First-principles data

Compound	Space group	System	Theory	Remark	Specific surface energy [J/m^2]
L12 Au3Pt(111) surface	-	9.3 Å thick	DFT (LDA)	doubtful: it includes the strain energy of another functional's geometry	1.4
HMoP(11-20) surface	P-6m2	9.1 Å thick	CHGNet 0.3.0 (machine-learned potential)	-	1.0